First-principles data

Within HSE06, substitutional N at the O site in an amorphous HfO<sub>2</sub> stack between TiN(001) electrodes with 5.2 extra O/nm² (in the a-HfO<sub>2</sub> dielectric, 4.7 Å from the terminating plane of the electrode at interface 1, first shell of 3 Hf, density per area 8.6×10¹³ cm⁻²) (remark: one site in one model) is found to have a defect charge q for the Fermi level at that of the electrode of -1 e, a number of electrons the electrode gains from the defect, from Bader analysis of -0.31, a shortest bond length of the N atom, to Hf of 2.08 Å and a net atomic charge of N from Bader analysis of -1.77 e.